Computed values

At the vdW-DF3-opt1 level, LiIrSi2O6 in R3 shows a cell volume per atom of 8.6 A^3/atom. At the r²SCAN level, orthorhombic InNaO in #47 (P = 2.5 GPa) shows a cell volume per atom of 15.7 A^3/atom. At the PET-OMat-S (machine-learned potential) level, BaSrCo2Rh4In8 in P2/m shows a cell volume per atom of 22.1 A^3/atom. According to GGA-PBEsol, monoclinic Ca₂CoTeO₆ in #14 (non-spin-polarized) has a cell volume per atom of 11.3 A^3/atom. According to GGA-PBEsol, Co2Pt in P-3m1 has a cell volume per atom of 12.3 A^3/atom. At the BEEF-vdW level, BS in P63mc shows a cell volume per atom of 11.9 A^3/atom. At the GGA-PBEsol level, trigonal Mg₃HgZn₄Se₈ in #156 ((0001)-plane biaxial strain: -1%) shows a cell volume per atom of 24.3 A^3/atom. According to PET-OMat-S (machine-learned potential), Sr4Te3S in Pm-3m (-1% uniaxial strain along [001]) has a cell volume per atom of 35.5 A^3/atom. According to vdW-DF, AlB2N3 in C2/m (at 1 GPa) has a cell volume per atom of 10.7 A^3/atom. At the GGA-PBEsol level, hexagonal Zr₃PdNiCuAl₃ in #174 ((112̄0)-plane biaxial strain: -0.75%) shows a cell volume per atom of 16.2 A^3/atom. At the r²SCAN level, Cr4CP3 in C2 shows a cell volume per atom of 11.0 A^3/atom. According to r²SCAN, rhombohedral Cd₄ZnSe₅ in #166 has a cell volume per atom of 22.2 A^3/atom. At the SevenNet-0 (machine-learned potential) level, TlCdCrI6 in P312 shows a cell volume per atom of 41.4 A^3/atom. According to r²SCAN, tetragonal CrPd₂Ag in #123 (P = 8 GPa) has a cell volume per atom of 14.7 A^3/atom. According to GGA-PBEsol, SbAlO3 in Cm has a cell volume per atom of 11.7 A^3/atom. At the MACE-MPA-0 (machine-learned potential) level, tetragonal Mn₂Ir₂Co₂GaSi in #115 shows a cell volume per atom of 12.8 A^3/atom. According to r²SCAN, monoclinic La₃Cu₂Sn₄ in #12 ((100)-plane biaxial strain: +1%) has a cell volume per atom of 27.1 A^3/atom. According to PET-OMAD-S+D3(BJ) (machine-learned potential), HfZrPt2AlBi in I-4 (+2% uniaxial strain along [001]) has a cell volume per atom of 20.4 A^3/atom. According to r²SCAN, monoclinic KTlIn₂Cl₄ in #10 has a cell volume per atom of 32.4 A^3/atom. At the DFT-LDA level, Fe2Co5Ni in I4/mmm (-3% uniaxial strain along [001]) shows a cell volume per atom of 10.1 A^3/atom. According to CHGNet 0.3.0 (machine-learned potential), TaAlSi in P21/m has a cell volume per atom of 15.6 A^3/atom. At the r²SCAN level, orthorhombic Zn₅Se₄Te in #71 shows a cell volume per atom of 19.8 A^3/atom. According to rev-vdW-DF2, Sc2S2Se in R-3m has a cell volume per atom of 22.2 A^3/atom. According to PET-OMat-S (machine-learned potential), tetragonal Cu₃SbTe₄ in #121 ((001)-plane biaxial strain: +1%) has a cell volume per atom of 28.7 A^3/atom.